Task: estimate the DFT-r2SCAN result for a Zn atom (bonded to 4 O at 1.85 to 2.08 Å) in amorphous InGaZnO4 quenched at 3 K/ps (defect-free, quenched sample 7) (remark: such values missed their lab check; a learned potential made the glass).
Answer: C_Q (e²qQ/h) of ⁶⁷Zn -30.6 MHz and asymmetry parameter of the nuclear quadrupole interaction 0.04

Task: estimate the DFT-r2SCAN result for an excess oxygen atom in a-Ta75Si25 (mean over cells, without zero-point energy) (remark: not checked against measurements; the glass itself settled at a site, which makes this unsure; a learned potential made the glass).
Answer: ΔE_sol per atom from triplet O2(g) at the lowest-energy site -4.06 eV

Q: What does HSE06 on r²SCAN+rVV10 geometries give for polar orthorhombic ZrO2 (space group 29) with a cation-site Ge fraction of 6.25% (clamped to the polar phase's (111) plane at -2% biaxial strain, in its own lowest orientation, one quasi-random Zr30Ge2O64 cell) (remark: not checked against measurements)?
A: The ΔE relative to the polar Pca2_1 film is -0.8 meV per formula unit.

Task: estimate the DFT-r2SCAN result for an O atom (neighbours Ga at 1.92 Å (which has 3 O), Ga at 1.92 Å (4 O), Zn at 1.99 Å (4 O), In at 2.36 Å (6 O); 2.85 Å from the defect) at an O vacancy holding one H (charge -1; as H on metal; the missing O was bonded to 1 In, 1 Ga and 2 Zn; nearest metals Ga at 1.7 Å, Zn at 2.1 Å, In at 2.5 Å, Zn at 2.9 Å and Zn at 3.5 Å) in amorphous In-Ga-Zn oxide (In:Ga:Zn = 4:2:3) (remark: not checked against measurements; a learned potential made the glass; it may ionize in a larger cell; metals trap two of the electrons, and in HSE06 such forms are almost never as stable as charge +1; without the cell's charged background, about 0.2 eV higher per unit of positive charge; with the core hole its sign may differ).
Answer: O 1s XPS binding energy shift (initial-state approximation) referenced to the mean of all O sites in the defect-free film 0.53 eV and initial-state ΔBE(O 1s) vs. the same atom without the defect 0.52 eV

Q: What does r²SCAN+rVV10 give for trisilylamine adsorbed on bare MgO(100) (coverage 0.71 per nm², reacted: 2 of its Si on 1 O, its N on 1 Mg, 3 of its H on 1 Mg, rearranged, and in the adsorbate 1 Si-H bond opened and 1 Si-H bond formed) (remark: not checked against measurements; other products may be lower)?
A: The E_ads for reactive adsorption from the gas phase (negative if exothermic) is -1.52 eV.

Task: estimate the ωB97M-V//r²SCAN+rVV10 result for the reaction Hf* + CH3COOH(g) → Hf(CH3COO)* + H* (on O) at a top Hf atom (originally bonded to 6 O) on bare monoclinic HfO2(-111) (1.31 nm² cell) (remark: not checked against measurements).
Answer: reaction energy ΔE for taking up the ligand -3.08 eV

Q: What does harmonic transition-state theory on RPBE//rev-vdW-DF2 give for NHNH* dissociation to 2 NH* on Mo(321)?
A: The log10(kf/s⁻¹) at 200 °C is 11.7, the log10(kf/s⁻¹) at 300 °C is 11.9, the log10(kf/s⁻¹) at 400 °C is 12.2, the log10 of the reverse rate coefficient in s⁻¹ per surface site at 300 °C, for unit coverages of the reacting species is -9.6 and the log10 of the reaction probability per incident gas molecule at 300 °C is 0.0.

Q: What does transition-state theory on HSE06-D3(BJ)//r²SCAN+rVV10 give for the reaction BH3(g) → BH2* + H* (dissociative adsorption) at neighbouring atoms of two dimers in one row (bare Ge and bare Ge) on clean Si(001) 2×1 (2.36 nm² cell) (remark: r2SCAN+rVV10 missed its lab check on barriers; a higher saddle may lie on the way)?
A: The base-10 logarithm of the rate constant (s⁻¹) at 400 °C, with the adsorbed state as the initial state is 5.6, the base-10 logarithm of the rate constant (s⁻¹) at 600 °C, with the adsorbed state as the initial state is 7.3, the base-10 logarithm of the rate constant (s⁻¹) at 800 °C, with the adsorbed state as the initial state is 8.5 and the base-10 logarithm of the rate constant (s⁻¹) at 1000 °C, with the adsorbed state as the initial state is 9.2.

Q: What does r²SCAN+rVV10 give for an unsupported 8-cation-layer (101) slab cleaved from ferroelectric o-ZrO2 (Pca21) (polar axis c, with 1 × (O replaced by NH) on each face per 37 Å² cell) (remark: not checked against measurements; it may have no barrier to the lower form; only metastable)?
A: The avg. bond length (cation layer no. 1 from the +P surface) is 2.081 Å, the avg. bond length (cation layer no. 2 from the +P surface) is 2.148 Å, the avg. bond length (cation layer no. 3 from the +P surface) is 2.141 Å, the avg. bond length (cation layer no. 4 from the +P surface) is 2.135 Å, the avg. bond length (cation layer no. 5 from the +P surface) is 2.134 Å and the avg. bond length (cation layer no. 6 from the +P surface) is 2.139 Å.

Task: estimate the r²SCAN+rVV10 result for the reaction RuCp2 → C10H9Ru* + H* (by C-H scission; RuCp2 = bis(cyclopentadienyl)ruthenium) on model native oxide of Cu: Cu2O(100), bridging OH coverage 5.6 per nm² (1.43 nm² cell) (remark: this method missed its lab check on barriers; a higher saddle may lie on the way).
Answer: activation barrier relative to the adsorbed state 1.65 eV and transition-state level, with the zero of energy at the separated reactants 0.75 eV

Task: estimate the rev-vdW-DF2 result for magnesium ad-atom on a single freestanding sheet of 2H-phase WSe2 (remark: not checked against measurements).
Answer: neutral formation energy referenced to hcp Mg 1.11 eV

Task: estimate the transition-state theory with Eckart tunneling on r²SCAN-D4//ωB97X-D3(BJ) result for the gas-phase reaction MoCl5 + Si(OCH3)(OSiH3)3 → Mo(OSi(OSiH3)3)Cl4 + CH3Cl (second reactant: a molecular model of a methoxy group; surface modeled: silica) (remark: not checked against measurements).
Answer: log10 of the bimolecular rate constant in cm³/(molecule·s) at 100 °C (high-pressure limit) -36.6, log10 of the bimolecular rate constant in cm³/(molecule·s) at 200 °C (high-pressure limit) -32.4, log10 of the bimolecular rate constant in cm³/(molecule·s) at 300 °C (high-pressure limit) -29.7 and log10 of the bimolecular rate constant in cm³/(molecule·s) at 400 °C (high-pressure limit) -27.7

Q: What does LAK + defect scattering theory give for interstitial Cl in Os1 Si1 (Pm-3m) (remark: not checked against measurements; may not be converged with the cell's size; spin-orbit coupling would change it)?
A: The dρ_0/dc (c → 0) is 20.2 μΩ cm per at.%.

Task: estimate the r²SCAN+rVV10 result for the 180° DW on (10-10) in wurtzite-type Al0.667Mg0.222Ta0.111N (the zigzag inversion boundary IDB*, one random arrangement of 216 sites) (remark: not checked against measurements; the walls aren't all flat).
Answer: domain wall formation energy per unit area 206 mJ/m² and average Peierls-type barrier for one-step motion of a flat domain wall 317 mJ/m²

Task: estimate the HSE06+rVV10 on r²SCAN+rVV10 geometries result for a single K adatom on suspended graphene containing a divacancy with its 4 edge atoms alternately replaced by N and O (remark: not checked against measurements; the top is a crossing of two electronic states).
Answer: Eb for penetration through the sheet, from the landing site 4.16 eV

Task: estimate the RPBE//r²SCAN+rVV10 result for the etch reaction CoCl2(s) + 2 Hhfac(g) → Co(hfac)2(g) + 2 HCl(g) of CoCl2 bulk phase (R-3m) (remark: only r2SCAN+rVV10 has a lab check's verdict; another spin state is close in energy).
Answer: ΔE_rxn per atom removed (overall reaction) 0.47 eV

Task: estimate the CCSD(T)//ωB97X-D3(BJ) result for the gas-phase dissociative ionization e⁻ + GeCl(OEt) → Ge(OEt) + Cl⁺ + 2 e⁻ (remark: not checked against measurements).
Answer: thermochemical onset at 0 K 17.18 eV

Q: What does B2GP-PLYP-D3(BJ)//ωB97X-D3(BJ) give for the gas-phase dissociative electron attachment e⁻ + CuCl(CNMe) → Cu(CNMe)⁻ (as loosely held pieces) + Cl (CNMe: methyl isocyanide) (remark: not checked against measurements)?
A: The thermochemical onset at 0 K is 4.53 eV.

Q: What does rev-vdW-DF2 give for CH3CHC(O)CHCCHCHC on the (0001) surface of ruthenium?
A: The q_Bader(ads) is -1.42 e, the adsorption-induced work function change at a coverage of one adsorbate per 1.02 nm² is -0.76 eV and the highest harmonic wavenumber of the adsorbate is 3045 cm^-1.

Q: What does r²SCAN + spin-orbit coupling + Boltzmann transport with a constant mean free path give for Ge2 Ni3 Sr1 (P63/mmc) (r2SCAN structure) (remark: the same calculation in r2SCAN missed its lab check; so anisotropic that a polycrystal's value can lie far from the mean)?
A: The Hall carrier concentration nH at 295 K (from the magnitude of the mean RH) is 1.63 ×10²² cm⁻³ and the Hall mobility at 295 K normalized to a 1 nm mean free path is 2.88 cm²/Vs.

Q: What does DFT-r2SCAN give for a single Ru interstitial in amorphous SiO2 containing one OH group for every six Si atoms (charge +2, mean over cells' lowest sites) (remark: the glass is a bond-switching model)?
A: The Bader charge of Ru is 1.37 e and the net spin moment is 3.3 μ_B.

Task: estimate the HSE06 on r²SCAN geometries result for an O vacancy holding one H (charge 0; as H on metal; the missing O was bonded to 3 Ga; nearest metals Ga at 1.9 Å, Ga at 2.0 Å, Ga at 2.4 Å, Ga at 3.4 Å and Ga at 3.6 Å) in amorphous Ga2O3 (remark: not checked against measurements; a learned potential made the glass; it may ionize in a larger cell; this form is never the stable one in HSE06).
Answer: overall ESR hyperfine broadening from In, Ga and H nuclei (standard deviation σ) 191.5 mT, standard deviation of the complete electron paramagnetic resonance line shape from hyperfine coupling to all indium, gallium and hydrogen nuclei but the single largest contributor 50.0 mT and participation ratio (PR) of the spin density as a fraction of a roughly 180-atom cell 0.024

Q: What does CCSD(T)//ωB97X-D3(BJ) give for the reaction ReOCl2(g) + e⁻ → ReCl2(g) + O⁻(g) (remark: not checked against measurements; some of this molecule's thresholds have a large triples correction)?
A: The thermochemical onset at 0 K is 5.06 eV.

Q: What does r²SCAN with HSE06 band edges give for interstitial Zn in sapphire (Al2O3) (in the growth that favours it most, with chemical potentials relative to the elements of 0 eV for Zn) (remark: a lower state may be missing; an unsure finite-size correction; not checked against measurements)?
A: The formation energy in the -4 charge state with the Fermi level at the valence band maximum is 42.54 eV.